rev-vdW-DF2 predicts that Cu_Si in TiSi(210) (Si/Ti-terminated, site depth 5.0 Å) (axes b < c < a) has a height of Cu above the clean surface's top atoms of -4.94 Å, a displacement of Cu from the lattice site of 0.05 Å, a distance from Cu to the nearest Si of 2.31 Å, a distance from Cu to the nearest Ti of 2.59 Å, a Bader charge of Cu of -1.08 e and a largest displacement of a host atom of 0.06 Å.